Calculated properties

Au2AgIn [I-4m2] by SevenNet-0 (machine-learned potential) → elastic modulus C44 1.88 GPa, Poisson's ratio (Voigt–Reuss–Hill average) 0.479, isotropic aggregate VP 2.824 km/s, polycrystalline shear wave velocity 0.570 km/s, Debye temperature (elastic) 72.67 K